When a regular As-As bond with added F near the interface of Al2O3 on As-terminated In0.5Ga0.5As(001) (1.2 Å inside the In0.5Ga0.5As from interface 1, where its top As-terminated (001) surface meets Al2O3) is calculated with r²SCAN (remark: one site in one model; one charge is only metastable; the passivant doesn't stay bonded at the defect; includes a wider rearrangement of the stack; the same calculation in HSE06 missed its lab check), the transition level above valence band of In0.5Ga0.5As (+1/0) is -0.87 eV and the transition level above valence band of In0.5Ga0.5As (0/-1) is -0.27 eV.